With HSE06 hybrid DFT, we obtain for monoclinic Li$_2$Pb$_2$S$_3$ (lithium lead sulfide) [#12] a calculated band gap of 1.5 eV.

Calculations on the neutral Pb$_{\mathrm{Ca}}$ defect in trigonal Ca$_2$PbI$_6$ (calcium lead iodide) [#162] (relative to the pure elements, supercell of 27 atoms) with DFT-LDA yield a formation energy of 3.2 eV.

Calculations on the neutral V$_{\mathrm{Si}}$ defect in tetragonal Cu$_2$SiTe$_4$ [#121] (relative to the pure elements, supercell of 35 atoms) with r2SCAN+SOC (remark: doubtful: it includes the strain energy of another functional's geometry) yield a formation energy of 1.4 eV.

Calculations on cubic Zr$_4$Rh$_4$SbAs$_3$ [#215] with DFT-LDA (remark: doubtful: it includes the strain energy of another functional's geometry) yield an energy of mixing from ZrRhSb and ZrRhAs in the F-43m structure of 16.64 meV/atom.